A Si dangling bond (backed by three Si, a centre of the Pb family) near the interface of Si0.75Ge0.25(110)/SiO2 interface with Si0.75Ge0.25 pseudomorphically strained to Si (0.9 Å into the Si0.75Ge0.25 from interface 1, total charge 0, reaction: Si• + HCl → Si-Cl + H) was studied in r2SCAN (remark: one path at one site in one model; not checked against measurements), where its reaction energy referenced to isolated reactants, with the products fully separated equals 0.72 eV.